Q: What does TPSSh give for CdZn2SeTe2 in P3m1 (under uniaxial strain of -0.75% in the [11-20] direction)?
A: The calculated lowest direct band-gap energy E_dir is 0.866 eV.

Task: estimate the HSE06+D3(BJ) result for SO3 in P2_1/c (sheared by +4.5% between the [001] and [010] axes).
Answer: calculated lowest direct band-gap energy E_dir 7.593 eV and optical transition energy (median) 13.16 eV

Task: estimate the HSE06 result for CsIn3 in I-4m2 (under uniaxial strain of -1% in the [001] direction).
Answer: calculated lowest direct band-gap energy E_dir 0.420 eV, energy relative to the unstrained structure 0.665 meV/atom and stress along the uniaxial loading direction (positive for tension) -0.536 GPa

Task: estimate the mBJ result for Be2Zn5S4Se3 in R3m.
Answer: calculated lowest direct band-gap energy E_dir 3.258 eV

Q: What does HSE06+D3 give for Al2NAs in Pmma?
A: The calculated lowest direct band-gap energy E_dir is 0.714 eV.

Task: estimate the rSCAN result for GeSe2 in I-42d.
Answer: calculated lowest direct band-gap energy E_dir 2.238 eV
As measured, GeSe2 (P21/c) has a band gap of 2.5 eV (crystalline).

Task: estimate the PBEsol result for GaAl2As3 in P3m1 (+1.2% biaxial strain parallel to (0001)).
Answer: calculated lowest direct band-gap energy E_dir 0.925 eV

Task: estimate the r²SCAN result for Na2ScAsSe2S2 in P2/m (on the lattice of Na2ScSbSe2S2).
Answer: calculated lowest direct band-gap energy E_dir 1.702 eV